Simulation summary

[RPBE//r²SCAN+rVV10] beta-ZrF₄ (100), reaction Zr(OCH3)3* + F* + Si(CH3)3(OCH3)(g) → Zr(OCH3)4* + SiF(CH3)3(g) at a top Zr atom (originally bonded to 6 F), 1.54 nm² cell (remark: not checked against measurements; a state may be metastable): ligand uptake energy (negative = exothermic) = 0.22 eV
[rev-vdW-DF2//r²SCAN+rVV10] fluorinated α-Al2O3(0001), with 15.3 F per nm², reaction AlI2* + F* + SiI4(g) → AlI3* + SiFI3(g) at a top Al atom (originally bonded to 3 O and 3 F), 1.37 nm² cell (remark: not checked against measurements): ligand uptake energy (negative = exothermic) = 0.37 eV
[HSE06-D3(BJ)//r²SCAN+rVV10] fluorinated (-111)-oriented slab of monoclinic HfO₂ with 18.3 × 10¹⁴ fluorine atoms per cm², reaction Hf* + PMe3(g) → Hf(PMe3)* at a top Hf atom (originally bonded to already come out onto the surface, 6.3 Å from its site, and has 6 F), in a rebuilt form of the surface, 1.31 nm² cell (remark: not checked against measurements; a state may be metastable; the surface has many rebuilt forms, and lower ones may exist; the surface is metastable, as it has a lower form): ligand uptake energy (negative = exothermic) = -1.77 eV
[HSE06-D3(BJ)//r²SCAN+rVV10] five-coordinate site of α-AlF₃(01-12), reaction AlBr2* + F* + SiBr4(g) → AlBr3* + SiFBr3(g) at a top Al atom (originally bonded to 5 F), 1.92 nm² cell (remark: not checked against measurements; a state may be metastable): ligand uptake energy (negative = exothermic) = 1.09 eV